Calculated properties

When CdCu<sub>2</sub>S<sub>3</sub>SeTi in Cm is calculated with r2SCAN, the crystal density is 4.61 g/cm³, the E<sub>compound</sub> − E<sub>competing</sub> phases is 65 meV/atom and the cohesive energy per atom is 3.94 eV atom⁻¹. We ran r2SCAN+rVV10 on Ba<sub>2</sub>InSe<sub>5</sub>Y in Cmc2<sub>1</sub> and found that its crystal density is 5.40 g/cm³, its E<sub>compound</sub> − E<sub>competing</sub> phases is -8 meV/atom and its cohesive energy per atom is 4.70 eV atom⁻¹. We ran r2SCAN+rVV10 on As<sub>4</sub>Mo<sub>5</sub> in I4/m and found that its crystal density is 8.57 g/cm³, its E<sub>compound</sub> − E<sub>competing</sub> phases is -64 meV/atom, its cohesive energy per atom is 5.02 eV atom⁻¹ and its electronic DOS g(E<sub>F</sub>) is 0.40 per eV per atom. When AcIr<sub>6</sub>Si<sub>4</sub> in P-6m2 is calculated with r2SCAN, the crystal density is 14.75 g/cm³, the E<sub>compound</sub> − E<sub>competing</sub> phases is 14 meV/atom, the cohesive energy per atom is 6.73 eV atom⁻¹ and the electronic DOS g(E<sub>F</sub>) is 0.30 per eV per atom. When CaMg<sub>2</sub>N<sub>2</sub> in P-3m1 is calculated with r2SCAN, the crystal density is 2.97 g/cm³, the E<sub>compound</sub> − E<sub>competing</sub> phases is -47 meV/atom and the cohesive energy per atom is 4.01 eV atom⁻¹. We ran r2SCAN on kesterite CdCu<sub>2</sub>GeSe<sub>4</sub> and found that its crystal density is 5.62 g/cm³, its E<sub>compound</sub> − E<sub>competing</sub> phases is 16 meV/atom and its cohesive energy per atom is 3.26 eV atom⁻¹. In experiments on CdCu2GeSe4 (stannite, I-42m), the density is 5.707 g/cm³ (300 K, X-ray). We ran r2SCAN on Al<sub>3</sub>Hf<sub>2</sub>Mn in R-3m and found that its crystal density is 8.06 g/cm³, its E<sub>compound</sub> − E<sub>competing</sub> phases is 8 meV/atom, its cohesive energy per atom is 4.94 eV atom⁻¹ and its electronic DOS g(E<sub>F</sub>) is 0.67 per eV per atom. We ran r2SCAN on Ga<sub>2</sub>Mg<sub>3</sub>Tm<sub>3</sub>Zn in P-62m and found that its crystal density is 6.72 g/cm³, its E<sub>compound</sub> − E<sub>competing</sub> phases is -25 meV/atom and its electronic DOS g(E<sub>F</sub>) is 0.36 per eV per atom.